Computed values

Si-centred dangling bond with mixed Si₂Ge back-bonding near SiO2 on Si-strained Si0.75Ge0.25(110), 0.8 Å into the Si0.75Ge0.25 from interface 2, total charge 0, reaction: Si• + HF → Si-F + H by DFT-HSE06 (remark: one path at one site in one model; the released atom ends up bonded, not free; not checked against measurements) -> activation barrier in the forward direction 1.41 eV, reverse energy barrier 1.24 eV, ΔE_rxn 0.16 eV